According to r²SCAN, CsCl-type LaIn (space group Pm-3m) has a bulk modulus of 52 GPa.